Computed values

r2SCAN predicts that La in place of Si at the interface of SiO2 on Si(110), abrupt model (0.8×10¹⁴ per cm²) (remark: includes band bending; an idealized interface; this method failed its lab check) has an upward shift of the SiO2 band edges relative to silicon caused by the dopant of -0.40 eV.
r2SCAN+rVV10 gives a NbB (001)/Pr2O2Te (101) stack (remark: this method failed a lab check: work of separation) a work of separation of 1.48 J m-2.
r2SCAN+rVV10 with HSE06 band edges predicts that Ca2Si (001) grown on AsS2 (100) has a hole barrier from Ca2Si into AsS2 of 1.14 eV and an electron barrier from AsS2 into Ca2Si of -0.24 eV.
a dielectric-dependent hybrid with spin–orbit coupling gives the KNbO3/Na0.5K0.5TaO3 heterojunction grown on SrTiO3(001) a hole barrier from KNbO3 into Na0.5K0.5TaO3 of 0.167 eV, a theoretical bandgap of KNbO3 of 2.983 eV and a theoretical bandgap of Na0.5K0.5TaO3 of 4.009 eV.
r2SCAN+rVV10 gives a CuSbS2 (001)/t-ZrO2 (101) stack a work of separation of 0.75 J m-2, a shortest interfacial contact distance of 2.02 Å and an interfacial dipole energy of 1.07 eV.
r2SCAN+rVV10 with HSE06 band edges predicts that Fm-3m Co2FeSi(100) on C2/m Al2O3(100) (remark: this method failed a lab check: a barrier's change between two metals on one substrate) has a Schottky barrier to the conduction band of 1.94 eV and a Schottky barrier to the valence band of 4.70 eV.
r2SCAN gives a film of BePd on Si (001) an interfacial energy per unit area (γ_int) of 0.56 J m-2.
r2SCAN gives a film of largely disordered Sr on a-Al2O3, interfacial oxygen 2 nm⁻² (remark: a learned potential made the glass; this method failed its lab check) an effective metal work function of 3.181 eV.
r2SCAN+rVV10 predicts that Pmmn Cu3Ge(100) on Fm-3m K2Se(111) has a shortest interfacial contact distance of 3.15 Å and an interfacial dipole energy of 2.11 eV.
HSE06 with spin–orbit coupling gives the MgSe0.1875S0.8125/Zn0.8125Hg0.1875S heterojunction grown on ZnSe(001) an electron barrier from MgSe0.1875S0.8125 into Zn0.8125Hg0.1875S of -0.867 eV, a hole barrier from MgSe0.1875S0.8125 into Zn0.8125Hg0.1875S of -0.906 eV, a theoretical bandgap of MgSe0.1875S0.8125 of 4.103 eV and a theoretical bandgap of Zn0.8125Hg0.1875S of 2.331 eV.
r2SCAN gives a film of TiC on InGaP2 (001) an interfacial energy per unit area (γ_int) of 0.50 J m-2.
r2SCAN+rVV10 with HSE06 band edges predicts that ThRh3 (110)/LiZnN (110) (remark: this method failed a lab check: a barrier's change between two metals on one substrate) has a Schottky barrier to the conduction band of 0.80 eV and a Schottky barrier to the valence band of 1.09 eV.
r2SCAN+rVV10 with HSE06 band edges predicts that P63/mmc Cr2AlC(0001) on P-3m1 BaMg2Sb2(0001) (remark: this method failed a lab check: a barrier's change between two metals on one substrate) has a Schottky barrier to the conduction band of 0.15 eV and a Schottky barrier to the valence band of 1.02 eV.
r2SCAN with HSE06 band edges gives a film of SrSi on 4H-SiC (0001) (remark: this method failed its lab check) a Schottky barrier to the conduction band of 0.74 eV and a Schottky barrier to the valence band of 2.39 eV.
r2SCAN with HSE06 band edges predicts that a film of ZrNi2Ga on Ge (110) (remark: this method failed its lab check) has a Schottky barrier to the conduction band of 0.51 eV and a Schottky barrier to the valence band of 0.14 eV.
r2SCAN with HSE06 band edges gives a film of BaGe6 on β-Ga2O3 (001) (remark: this method failed its lab check) a Schottky barrier to the conduction band of -0.10 eV and a Schottky barrier to the valence band of 4.29 eV.